First-principles data

Task: estimate the r2SCAN+rVV10 result for Sc3SiB5 (R32).
Answer: volume per atom 11 A^3/atom